monoclinic Tl₃FeF₆ (space group P2₁/c, No. 14) by r2SCAN+U shifted to the HSE06 gap → onset of direct absorption at 1 per μm 4.07 eV, calculated onset above band gap 0.07 eV, onset of direct absorption at 10 per μm 4.58 eV, direct absorption at 589 nm 0.00 per μm, efficiency of an ideal solar cell 0.5 μm thick by direct absorption 0.0 %